DFT results

Formula	Symmetry	Case	Theory	Result	measured
Bi2Sb2SeTe5(010) slab	Cm, monoclinic	6.4-Å-thick slab	PBEsol	E_vac − E_CBM 4.43 eV	-
α-ClCs(110) slab	Pm-3m, cubic	8.6-Å-thick slab	revPBE	IP 5.28 eV	ClCs (Pm-3m): ionisation energy 7.71 eV (photoelectric threshold)
CdMoO6Te	P-421m, tetragonal	Cu_Cd, 1 of 4 replaced	PBE+D3(BJ)	net spin magnetic moment per cell 0.999 μB; largest atomic spin magnetic moment 0.622 μB	-
rhombohedral AlBiO3(11-20) slab	R3c, rhombohedral	8.1-Å-thick slab	PBE	mean nearest-neighbour (NN) spacing 1.928 Å; film thickness t from the outermost nuclear positions 7.925 Å; shortest nearest-neighbor distance 1.798 Å	-